Calculated properties

| Compound | Symmetry | Case | Method | Remark | Result | experimental value |
|---|---|---|---|---|---|---|
| tetragonal (P42/nmc) ZrO2 with Sn on 12.5% of the cation sites | - | stress-free, one quasi-random Zr28Sn4O64 cell | PBEsol | the same calculation in r2SCAN+rVV10 missed its lab check; functionals disagree widely | orientationally averaged static dielectric constant, clamped cell 60.4; minimum principal value of the static relative permittivity tensor at fixed strain 19.8; intermediate principal low-frequency dielectric constant at constant strain, ionic plus electronic 73.1; maximum principal value of the clamped static dielectric tensor (constant strain) 88.3 | - |
| SiH3(NMe2) adsorbed on amorphous HfO2 with 6.7 OH per nm² | - | coverage 0.84 per nm², intact | r2SCAN+rVV10 | one small patch, and a learned potential made the glass | shortest bond from adsorbate N to surface Hf 2.60 angstrom; largest change in Si-N bond length on adsorption 0.069 angstrom; largest change in C-N bond length on adsorption 0.027 angstrom | - |
| amorphous indium gallium zinc oxide with an atomic ratio of In:Ga:Zn = 1:3:6 | - | Zn atom (bonded to 4 O; 3.17 Å from the defect) at an O vacancy (charge +2; the missing O was bonded to 1 Ga and 3 Zn; nearest metals Zn at 2.1 Å, Zn at 2.4 Å, Ga at 2.5 Å, Ga at 2.9 Å and Zn at 3.2 Å) | LAK on r2SCAN geometries | such values missed their lab check; a learned potential made the glass; the structure isn't a minimum in HSE06; includes a lasting rearrangement of the glass | nuclear quadrupole coupling constant C_Q of ⁶⁷Zn -30.5 MHz | - |
| amorphous SiO2 (densified) | - | one triplet O2 molecule, at one cell's bottleneck, in a ring of 10 Si and 10 O atoms, centred 1.96 Å from the nearest atom of the undisturbed glass, closest contact O to O 2.38 Å | r2SCAN+rVV10 | not checked against measurements; the glass is a bond-switching model; the search can miss sites where the gas takes an electron or reacts | energy barrier for permeation from the gas phase to the highest saddle point on the most favourable path through the glass 0.94 eV; ETS − E_min for diffusion (TS: highest point of the easiest path through the glass, min: lowest-energy site) 1.26 eV; ΔE_ZPE for the barrier to permeation 0.05 eV | - |
| CCN(a) → C2(a) + N(a) on CoAl(110)-Al/Co | - | - | RPBE//rev-vdW-DF2 | not checked against measurements; the program warned about an electronic state | ΔrE for separately adsorbed species 0.31 eV | - |
| gold (Au) | Fm-3m | exchange of a solute Fe atom with a neighboring Au vacancy, 2.92 Å jump with fractional vector 0, 0.5, 0.5 | r2SCAN | not checked against measurements | forward hop barrier 0.54 eV | - |
| Si(111), with one H on each top Si atom | - | etch step (*Si)GeHF2 + HCl(g) → *SiH + GeHClF2(g) (HCl breaking the last Ge-Si back bond), 1.15 nm² cell | transition-state theory on HSE06-D3(BJ)//r2SCAN+rVV10 with a ωB97M-V cluster correction | r2SCAN+rVV10 missed its lab check on barriers | base-10 logarithm of the reaction rate in s⁻¹ per unoccupied site, starting from the gaseous reactant at 1 Torr and 25 °C -26.4; base-10 logarithm of the reaction rate in s⁻¹ per unoccupied site, starting from the gaseous reactant at 1 Torr and 250 °C -14.0; base-10 logarithm of the reaction rate in s⁻¹ per unoccupied site, starting from the gaseous reactant at 1 Torr and 600 °C -7.3; log10 of the forward rate constant (s⁻¹) at 25 °C, starting from the adsorbed reactant -20.9; log10 of the forward rate constant (s⁻¹) at 250 °C, starting from the adsorbed reactant -6.9 | - |
| polar orthorhombic (Pca21) Hf0.5Zr0.5O2 with Ga on 6.25% of the cation sites and compensating vacancies on 1.56% of the O sites | - | clamped to the polar phase's (001) plane at -1% biaxial strain, in its own lowest orientation, one quasi-random Hf15Zr15Ga2O63 cell | r2SCAN+rVV10 | - | average Bader charge per Ga atom 2.01 e; average Bader charge per Hf atom 2.73 e; average Bader charge per Zr atom 2.68 e; average Bader charge per O atom -1.35 e | - |
| 4H-carborundum | - | point defect Cu_{Si}, on the hexagonal site of Si, net spin 2 μB at charge -1 and 1 μB at charge -2 | HSE06 | such barriers missed their lab check, and real ones can be far lower | electron capture barrier from Marcus theory (initial charge state -1) 0.91 eV; nonradiative hole capture barrier in the Marcus approximation, charge state -2 before capture 2.26 eV | - |
| alpha-germanium | - | point defect Cr_{Ge}, net spin 2 μB at charge 0 and 3 μB at charge -1 | HSE06 | may be a broken-symmetry spin state | (0/−1) acceptor level above the valence band 0.36 eV; (0/−1) acceptor level below the conduction band 0.44 eV | Ge (Fd-3m): defect level above the valence band = 0.12 eV (for Cr, 300 K, acceptor) |
| moly disilicide (MoSi2) | I4/mmm | C11b structure, in shear on (001) along [110], other stresses relaxed | r2SCAN | - | shortest Si–Si bond length at peak stress among bonds present in the unstrained crystal 2.35 angstrom; longest Si–Si bond length at peak stress (bonds as defined in the unstrained crystal) 3.10 angstrom; min. Mo-Si distance at max. stress (neighbors defined at zero strain) 2.43 angstrom; length of the longest original Mo–Si bond at the stress maximum 2.88 angstrom | - |
| dissociative attachment process e + SBr2 → Br + SBr⁻ in the gas phase | - | - | B2GP-PLYP-D3(BJ)//ωB97X-D3(BJ) | not checked against measurements | thermochemical onset at 0 K -0.46 eV | - |
| the intermediate in the aqueous cleavage of the Si-H bond of Si(SiH3)(PH2)(OH)-H (a cluster model of silicon with phosphorus) by water | - | 3 further explicit waters, in pure water, associative path; at this point: adduct | B3LYP-D4/C-PCM | - | d(Si–H) for the bond to the leaving group 1.494 angstrom | - |
| dissociation of adsorbed SiHF3 into SiHF2* and F* on Si-terminated NbSi2(10-12) | - | - | optB88-vdW//rev-vdW-DF2 | not checked against measurements | ΔrE for separately adsorbed species -0.14 eV | - |
| non-crystalline In-Zn oxide of metal composition In:Zn = 1:5 | - | 78 O atoms, defect-free, quenched sample 2 | LAK on r2SCAN geometries | such values missed their lab check; a learned potential made the glass | mean abs(C_Q) of O-17 over all sites 2.22 MHz; magnitude of the ¹⁷O quadrupole coupling constant C_Q averaged over the 73 atoms with 4 metal nearest neighbors 2.21 MHz; magnitude of the ¹⁷O quadrupole coupling constant C_Q averaged over the 4 atoms with 5 metal nearest neighbors 1.89 MHz | - |
| bare W(110) as against amorphous TiO2 with 4.1 × 10¹⁴ OH/cm² | - | initial uptake of tetrakis(dimethylamido)hafnium after the inhibitor acetic acid (100 Pa; a layer with a one-molecule gap in each cell wherever it stays), precursor at 10 Pa | transition-state theory on rev-vdW-DF2//r2SCAN+rVV10 (no better than guessing on published processes) | this method missed its lab check on sticking probabilities; first steps on ideal surfaces, not a film's selectivity; one patch of a glass that a learned potential made; this approach missed its lab check on selectivity; uptake on TiO2 may be too high; uptake on W(110) is rough | log10 of the uptake rate ratio of W(110) to TiO2 at 150 °C -32.1; log10 of the uptake rate ratio of W(110) to TiO2 at 250 °C -27.3 | - |
| the gas-phase ion-pair formation e⁻ + Hf(NMe2)(OH)2 → Hf(OH)2⁺ + NMe2⁻ + e⁻ | - | - | CCSD(T)//ωB97X-D3(BJ) | not checked against measurements | thermochemical onset at 0 K 9.92 eV | - |
| the gas-phase reaction RuCp2 + SiH(OSiH3)3 → RuHCp + Si(OSiH3)3(cyclo[CHCHCHCHCH]) | - | second reactant: a molecular model of a hydride; surface modeled: silica | ωB97X-D3(BJ) | - | ΔS_rxn at 298 K and 1 bar 46.1 J/(mol K); zero-point vibrational energy contribution to the heat of reaction -10.4 kJ mol⁻¹ | - |
| gas-phase reaction SiCl3(NHiPr) → SiCl3 + NHiPr | - | - | a collision-limit estimate on r2SCAN-D4//PBE0-D3(BJ) | not checked against measurements | upper-bound log10 k(p→∞) at 200 °C, with k in s⁻¹ -24.8; upper-bound log10 k(p→∞) at 300 °C, with k in s⁻¹ -16.9; upper-bound log10 k(p→∞) at 400 °C, with k in s⁻¹ -11.4 | - |
| gas-phase reaction PMe2(OEt) → PMe2 + OEt | - | - | PBE0-D3(BJ) | not checked against measurements | bond dissociation enthalpy (BDE) at 298 K 329.6 kJ mol⁻¹; entropy of reaction at 298 K and 1 bar 189 J/(mol K) | - |
| gas-phase ion-pair formation e⁻ + HfCp2F → HfCpF⁺ + Cp⁻ + e⁻ | - | - | PBE0-D3(BJ)//ωB97X-D3(BJ) | not checked against measurements | thermochemical onset at 0 K 9.14 eV | - |
| clean Mo(110) surface | - | bis(acetylacetonato)dioxomolybdenum adsorbed on a full inhibitor layer of butanethiol (bound by BuSH → C4H9S* + ½ H2; 5.9 per nm²), 1.54 nm² cell | r2SCAN+rVV10 | not checked against measurements | molecular adsorption energy (negative if bound) -0.81 eV | - |
| Ru atom dissolved interstitially in amorphous TaC | - | relaxed from the largest voids, mean over sites | r2SCAN | not checked against measurements; a learned potential made the glass; the glass settled further at some sites | formation energy in the Ru-rich limit (bulk Ru reference) -0.21 eV | - |
| titanium disilicide (TiSi2) | Fddd | Pt replacing Ti at a stacking fault with (001) fault plane, with a shift of 1/4[110], axes b < a < c | PBEsol on r2SCAN geometries | not checked against measurements | ΔE_seg (site adjacent to the fault plane, nearest position, negative = segregation favored) -0.277 eV | - |
| WOF2 adsorbed on W(110) | - | - | rev-vdW-DF2 | - | zero-point energy change on adsorption (ΔZPE) 0.02 eV; net Bader charge of the adsorbate -0.96 e; adsorbate-induced work function change, one adsorbate per 1.14 nm² 0.64 eV; ω_max of the adsorbate (harmonic) 649 1/cm | - |
| polar orthorhombic (Pca21) ZrO2 with Sr on 3.12% of the cation sites and Ta on 6.25% of the cation sites | - | stress-free, one quasi-random Zr29Ta2SrO64 cell, single domain, axis 1 the long one and 3 along the polarization as counted from fluorite | PBEsol | not checked against measurements | piezoelectric coefficient d33 -2.5 pm/V; piezoelectric coefficient d31 -3.0 pm/V; piezoelectric coefficient d32 -2.8 pm/V; piezoelectric coefficient d15 -2.9 pm/V; piezoelectric coefficient d24 10.4 pm/V; piezoelectric strain coefficient d33,f of a laterally clamped film, along c -4.43 pm/V | - |
| atomic fluorine adsorbed on ruthenium (0001) | - | - | RPBE//rev-vdW-DF2 | the same calculation in rev-vdW-DF2 missed its lab check on binding energies | G_ads (harmonic), 10 Pa, 200 °C -2.75 eV; G_ads (harmonic), 10 Pa, 300 °C -2.55 eV; G_ads (harmonic), 10 Pa, 400 °C -2.34 eV | - |
| pristine (0001) face of the α polymorph of Al2O3 | - | ordered monolayer of the carboxylic acid C9H18O2 (R-COOH → RCOO* + H*, R = octyl, H* on a surface anion), 5.11 molecules per nm², 1 per cell | rev-vdW-DF2 | - | N_gauche in the tails 0 per cell; mean molecule–substrate bond count 1 per molecule; O–Al adsorption bond length (O of the molecule, Al of the surface) 1.79 angstrom | - |
| F/diamond(100), coverage 2.0 F nm⁻², adsorbed on the clean 2×1 reconstruction with symmetric dimers | - | reaction HF(g) → F(surface) + 1/2 H2(g), 1.01 nm² cell | RPBE//r2SCAN+rVV10 | r2SCAN+rVV10 missed its lab check on metals; r2SCAN+rVV10's magnetism here may be an artefact | mean reaction energy between zero coverage and this coverage -0.80 eV | - |
| β-trisilicon tetranitride | - | Va_{N}–Ti_{Si} complex, charge -3, spin 1, on the N site with 3 Si at a mean 1.74 Å, about Cs symmetry, nucleus: Si with 4 N at 1.71 to 1.75 Å, 5.14 Å from the atom with the most spin, mean of 2 alike | HSE06 | the ground state is unsure; the isotropic part lacks core polarization | Fermi-contact hyperfine coupling a for silicon-29 -5.40 MHz; silicon-29 dipolar hyperfine coupling constant (A∥ − A_iso)/2 -0.28 MHz | - |
| amorphous InGaZnO4 generated with a cooling rate of 3 K/ps | - | O atom (bonded to 3 Ga; 2.72 Å from the defect) at interstitial H (charge +1; as a hydroxyl; nearest metals In at 2.3 Å, Zn at 2.4 Å, Zn at 2.4 Å, Ga at 2.7 Å and In at 2.8 Å) | HSE06 on r2SCAN geometries | such values missed their lab check; a learned potential made the glass; includes a lasting rearrangement of the glass | C_Q (e²qQ/h) of ¹⁷O 5.31 MHz | - |
| rutile TiO2 codoped with 1 Al_Ti and 1 F_O per 8 f.u. | - | lowest arrangement found, (110) film at 0% biaxial strain, space group Cm | HSE06 on r2SCAN+rVV10 geometries | not checked against measurements | calculated band gap Eg 3.6 eV | - |